{"formula": "pair of neutral B atoms in vacuum", "case": "lowest electronic state found, relative to the separated-atom limit", "xc": "scalar-relativistic PBE0", "remark": "not checked against measurements", "interaction energy at a separation of 1.2 Å [eV]": -0.512, "interaction energy at a separation of 1.3 Å [eV]": -2.230}
{"formula": "Mo(110)/m-HfO2(010)/Mo(110) stack with 5.6 extra O atoms per nm²", "case": "Mo atom (bonded to 2 O at 2.16 to 2.47 Å and 9 Mo at 2.60 to 3.17 Å; in the electrode's outer plane) in a stack", "xc": "r2SCAN ΔSCF", "remark": "atoms' shifts narrowly missed their lab check; one small model of the interface", "Mo 3d5/2 binding energy relative to the Fermi level, calibrated to one measured line [eV]": 228.08, "Mo 3d CLS vs. mean BE inside the electrode [eV]": -0.05}
{"formula": "an isolated pair of neutral Sr and Ba atoms", "case": "lowest electronic state found, head-on collision, by centre-of-mass energy", "xc": "scalar-relativistic Hartree-Fock", "remark": "not checked against measurements", "r_min(E = 1000 eV) [Å]": 0.707, "r_min(E = 3000 eV) [Å]": 0.500}
{"formula": "HfZrO4 (HZO)", "sg": "Cmmm, #65", "case": "fluorine in an interstitial position (F_i)", "xc": "HSE06", "closest fluorine–hafnium distance, charge state -1 [Å]": 2.17}
{"formula": "low quartz (silica)", "case": "aluminum–germanium defect pair (Al_Si–Ge_Si), charge 0, spin 1/2, about C1 symmetry, nucleus: Ge with 4 O at 1.71 to 1.80 Å, part of the defect, 1.8 Å from the atom with the most spin", "xc": "HSE06", "remark": "HSE06, which gave the structure, may spread the hole too far; the isotropic part lacks core polarization", "isotropic component of the germanium-73 hyperfine tensor [MHz]": 15.7, "⁷³Ge anisotropic hf coupling A_aniso (A∥ = A_iso + 2A_aniso) [MHz]": 0.32}
{"formula": "NbBr5 adsorbed on the (10-12) facet of NbSi2 with Si as the terminating layer", "xc": "optB88-vdW//rev-vdW-DF2", "remark": "the same calculation in rev-vdW-DF2 missed its lab check; some starts fell apart, so it may be short-lived", "adsorption energy ΔE_ads (exothermic negative) [eV]": -2.74, "formation energy relative to Nb(s), HBr(g) and H2(g) [eV]": -6.74}
{"formula": "gaseous InCl2(NiPr2)", "case": "name: dichloro(diisopropylamido)indium", "xc": "ωB97M-V without VV10//ωB97X-D3(BJ)", "permanent dipole moment (PDM) [D]": 4.06}
{"formula": "CHCCH* fragmentation step giving CHC* + CH* on an Rh(211) slab", "xc": "harmonic transition-state theory on rev-vdW-DF2", "remark": "this method missed its lab check on barriers; DFT didn't follow the whole path", "base-10 logarithm of the forward reaction rate constant in s⁻¹ at 200 °C": 6.5, "base-10 logarithm of the forward reaction rate constant in s⁻¹ at 300 °C": 7.7, "base-10 logarithm of the forward reaction rate constant in s⁻¹ at 400 °C": 8.5, "base-10 logarithm of the per-site reverse rate constant in s⁻¹ at 300 °C and unit coverages": 1.2}
{"formula": "the gas-phase ion-pair formation e⁻ + WF5 → WF4⁺ + F⁻ + e⁻", "xc": "r2SCAN-D4//ωB97X-D3(BJ)", "remark": "not checked against measurements", "thermodynamic threshold (T = 0 K) [eV]": 10.28}
{"formula": "the reaction Ru(EtCp)2* → Ru(EtCp)* + (EtCp)* on Ru(10-15) precovered with 1.2 (EtCp) per nm²", "case": "1.69 nm² cell", "xc": "r2SCAN+rVV10//rev-vdW-DF2", "remark": "the same calculation in rev-vdW-DF2 missed its lab check on clean surfaces' barriers; an adsorbed state may be short-lived", "Ea from the adsorbed reactant [eV]": 0.00}
{"formula": "MoCl* → Mo* + Cl* on Mo(110)", "xc": "r2SCAN+rVV10//rev-vdW-DF2", "remark": "the same calculation in rev-vdW-DF2 missed its lab check", "Ea from the adsorbed reactant [eV]": 0.08}
{"formula": "Si2ON2", "sg": "Cmc21", "case": "K on Si's site", "xc": "HSE06", "closest potassium–oxygen distance, charge state -2 [Å]": 2.32, "K displacement from the ideal lattice site, charge state -2 [Å]": 2.19, "closest potassium–oxygen distance, charge state -3 [Å]": 2.31, "K displacement from the ideal lattice site, charge state -3 [Å]": 2.12}
{"formula": "amorphous InGaZnO4", "case": "O atom (bonded to 1 In, 1 Ga and 2 Zn at 1.88 to 2.44 Å), defect-free, quenched sample 7", "xc": "r2SCAN with semicore states", "remark": "such values missed their lab check; a learned potential made the glass; the sign means little, as η is near 1", "¹⁷O quadrupole coupling constant (C_Q) [MHz]": -2.14}
{"formula": "Ta2LaLi2O7", "sg": "I4/mmm, #139", "case": "r²SCAN geometry", "xc": "PBEsol + Boltzmann transport with a constant mean free path", "remark": "not checked against measurements", "Δρ⊥/ρ0 (orbital, averaged over three axes, Bλ = 100 T·nm) [%]": 0.43, "Δρ⊥/ρ0 (orbital, averaged over three axes, Bλ = 1000 T·nm) [%]": 24, "longitudinal orbital magnetoresistance Δρ/ρ at Bℓ = 100 T nm, averaged over three axes [%]": 0.25, "longitudinal orbital magnetoresistance Δρ/ρ at Bℓ = 1000 T nm, averaged over three axes [%]": 2.6}
{"formula": "Mo(CO)6 adsorbed on the (110) facet of Mo3Si with Si as the terminating layer", "xc": "detailed balance with unit sticking on rev-vdW-DF2", "remark": "this method missed its lab check on binding energies", "log10(k_des/s⁻¹) at 200 °C": 13.0, "log10(k_des/s⁻¹) at 300 °C": 13.5, "log10(k_des/s⁻¹) at 400 °C": 13.9}
{"formula": "silicon (111) surface with one Si–H bond per top-layer atom", "case": "reaction Si-H* + GaMe3 → Si-GaMe2* + CH4 (ligand exchange on a hydrogen-ended surface), calculated in a cell of 1.15 square nanometers", "xc": "transition-state theory on HSE06-D3(BJ)//r2SCAN+rVV10", "remark": "not checked against measurements", "base-10 logarithm of the forward reaction rate constant (s⁻¹) from the adsorbed complex at 300 °C": 1.3, "base-10 logarithm of the forward reaction rate constant (s⁻¹) from the adsorbed complex at 400 °C": 2.8}
{"formula": "gaseous AlBr3(C2H4)", "case": "name: tribromo(ethylene)aluminium", "xc": "B2GP-PLYP-D3(BJ)//ωB97X-D3(BJ)", "remark": "not checked against measurements", "vertical ionization energy [eV]": 10.15, "adiabatic IP [eV]": 9.62, "electron affinity at the fixed neutral geometry [eV]": 0.13, "adiabatic electron affinity (EA_a) [eV]": 1.96, "vertical detachment energy of the anion [eV]": 3.18}
{"formula": "B-substituted wurtzite Al0.75Sc0.25N (4.17% cation-site substitution)", "case": "zero stress, single Al34Sc12B2N48 SQS, monodomain state", "xc": "LDA", "remark": "not checked against measurements", "e33 [C/m²]": 2.52, "e31 [C/m²]": -0.77, "e15 [C/m²]": -0.26, "effective piezoelectric stress coefficient e31,f of a clamped film [C/m²]": -2.28}
{"formula": "the first intermediate in the aqueous cleavage of the Si-N bond of Si(NH2)2(OH)-NHSiH3 (a cluster model of silicon nitride) by water (helped by ethylenediamine)", "case": "3 further explicit waters, etchant at 1 mol/L, associative path; at this point: adduct", "xc": "B3LYP-D4/C-PCM", "Si–N(leaving group) distance [Å]": 1.757}
{"formula": "clean W(110)", "case": "Si atom (in ClSi; bonded to Cl, and to 3 W of the surface) of the adsorbed product of the step SiH2Cl2 → SiH2Cl* + Cl*, at a coverage of 0.88/nm²", "xc": "r2SCAN+rVV10", "remark": "the product may have lower forms", "d(Si–Cl) [Å]": 2.05, "minimum Si–W bond distance to the substrate [Å]": 2.47, "maximum Si–W bond distance to the substrate [Å]": 2.64, "height above the topmost non-hydrogen atom of the adsorbate-free surface [Å]": 1.9}
{"formula": "As dangling bond (backed by one As, one Ga and one In) with O in place of the As near the interface of Al2O3 on As-terminated In0.5Ga0.5As(001)", "case": "0.9 Å deep in In0.5Ga0.5As, interface 1, top As-terminated In0.5Ga0.5As(001)/Al2O3 interface", "xc": "HSE06", "remark": "one site in one model; includes a wider rearrangement of the stack; this method missed its lab check", "Et − Ev (0/-2), In0.5Ga0.5As [eV]": 0.19}
{"formula": "tetragonal tin monoxide", "case": "tin-site gallium (Ga_Sn), chemical potentials referenced to the elemental phases", "xc": "rev-vdW-DF2 with HSE06 band edges", "remark": "an unsure finite-size correction; not checked against measurements", "formation energy (EF = Eg/2) [eV]": 0.36, "preferred defect charge q with the electron chemical potential at mid-gap [e]": -1}
{"formula": "gaseous As(SiH3)3", "case": "name: tris(silyl)arsine", "xc": "ωB97X-D3(BJ)", "Hirshfeld partial charge on arsenic [e]": -0.10, "Hirshfeld charge on each silyl ligand [e]": 0.03}
{"formula": "the gas-phase dissociation SbMe2(NCO) → SbMe2 + NCO", "xc": "ωB97M-V//ωB97X-D3(BJ)", "remark": "not checked against measurements", "bond dissociation energy at 0 K [eV]": 3.49}
{"formula": "ZnO (zinc oxide)", "case": "zinc-site molybdenum (Mo_Zn), charge state +4, free-carrier scattering neglected, defect concentration 1 × 10²⁰ cm⁻³, directionally averaged", "xc": "PBEsol (partly with r2SCAN force constants) + T-matrix and Boltzmann transport", "remark": "the same calculation in r2SCAN missed its lab check on dopants that give free carriers; the change in the bonds probably reaches beyond the atoms calculated; rough, as a distortion around the defect is nearly unstable", "κL (300 K, defect mass perturbation only) [W/(m·K)]": 43.3}
{"formula": "SrTiO3 (perovskite)", "case": "(110) film clamped to the lattice of SrRuO3, space group Cc, pseudocubic axes a ≤ b", "xc": "PBEsol", "remark": "the same calculation in r2SCAN+rVV10 missed its lab check; functionals disagree on how polar it is; the cell is polar, so this may be a frozen ferroelectric's response; r2SCAN+rVV10 missed a lab check of how strain shifts anatase's soft mode; omits the quantum motion that keeps real SrTiO3 non-polar", "frequency of the soft mode polarized along a [cm⁻¹]": 35, "soft-mode frequency (E ∥ b) [cm⁻¹]": 35, "c-axis soft-mode frequency [cm⁻¹]": 30, "Δε_soft/ε_ion along a": 0.15, "soft-mode fraction of the ionic dielectric constant along b": 0.15, "soft-mode fraction of the ionic dielectric tensor component ε_ion,cc": 0.32}
{"formula": "isolated neutral Ne–Pd diatomic system", "case": "lowest electronic state found, relative to the separated-atom limit", "xc": "scalar-relativistic Hartree-Fock", "remark": "not checked against measurements", "interaction energy at a separation of 1.1 Å [eV]": 47.38, "interaction energy at a separation of 1.2 Å [eV]": 30.18, "interaction energy at a separation of 1.3 Å [eV]": 19.29, "interaction energy at a separation of 1.4 Å [eV]": 12.40, "interaction energy at a separation of 1.5 Å [eV]": 7.952, "interaction energy at a separation of 1.6 Å [eV]": 5.136}
{"formula": "gaseous FeH2", "case": "name: iron dihydride", "xc": "ωB97M-V//ωB97X-D3(BJ)", "remark": "not checked against measurements", "vertical ionization energy [eV]": 10.05, "IP_ad (cation rearranges during geometry optimization) [eV]": 7.61, "electron affinity at the fixed neutral geometry [eV]": 1.09, "adiabatic electron affinity (EA_a) [eV]": 1.08, "vertical detachment energy of the anion [eV]": 1.10}
{"formula": "gas-phase abstraction Ru(PhEt)(chd) + CH3 → Ru(cyclo[CH2CHCHCHCHCH])(PhEt) + CH4", "case": "PhEt: ethylbenzene, chd: 1,3-cyclohexadiene", "xc": "ωB97X-D3(BJ)", "entropy change from separated reactants to the transition state on the doublet potential energy surface at 298 K and 1 bar [J/(mol K)]": -150.3, "ZPE contribution to ΔH‡ relative to the separated reactants on the doublet surface [kJ/mol]": -2.1}
{"formula": "the Σ3 (11-1)/(-1-15)[1-10] asymmetric tilt grain boundary in CsCl-type RhAl", "xc": "RPBE", "remark": "not checked against measurements", "σGB (grain boundary energy) [J/m^2]": 0.899}
{"formula": "a-In-Zn-O (cation ratio In:Zn = 1:3)", "case": "O atom (of a hydroxyl; neighbours Zn at 1.98 Å (which has 4 O), Zn at 2.05 Å (4 O), Zn at 2.21 Å (4 O); H at 0.969 Å; 0.97 Å from the defect) at interstitial H (charge +1; as a hydroxyl; nearest metals Zn at 2.4 Å, Zn at 2.4 Å, Zn at 2.5 Å, Zn at 2.9 Å and Zn at 2.9 Å), 1 eV broadening applied, energy calibrant: measured ZnO peak", "xc": "LAK with a full core hole on r2SCAN geometries", "remark": "not checked against measurements; a learned potential made the glass", "σ_peak (O K-edge absorption, 1st of 2 peaks) [Mb]": 1.34, "maximum cross-section σ_max of O K-edge absorption peak 2 of 2 [Mb]": 0.99}
{"formula": "bixbyite In2O3", "sg": "Ia-3", "case": "interstitial P, with the pure elements as reservoirs", "xc": "rev-vdW-DF2 with HSE06 band edges", "remark": "a lower state may be missing; an unsure finite-size correction; not checked against measurements", "formation energy (EF = Eg/2) [eV]": -2.30, "preferred defect charge q with the electron chemical potential at mid-gap [e]": 5}